Task: estimate the r2SCAN meta-GGA result for an O atom (bonded to 3 Ga; 2.97 Å from the defect) at an O vacancy holding one H (charge +1; as H on metal; the missing O was bonded to 1 Ga and 2 Zn; nearest metals Zn at 1.6 Å, Zn at 1.9 Å, Ga at 2.8 Å, Ga at 3.2 Å and Ga at 3.4 Å) in amorphous Ga-Zn mixed oxide with a molar Ga-to-Zn ratio of 1:1 (remark: not checked against measurements; a learned potential made the glass; includes a lasting rearrangement of the glass; without the cell's charged background, about 0.2 eV higher per unit of positive charge; with the core hole its sign may differ).
Answer: initial-state O 1s core-level binding energy shift relative to the O average in the defect-free film 0.76 eV and O 1s BE shift (initial state only, same atom, defective minus pristine) -0.03 eV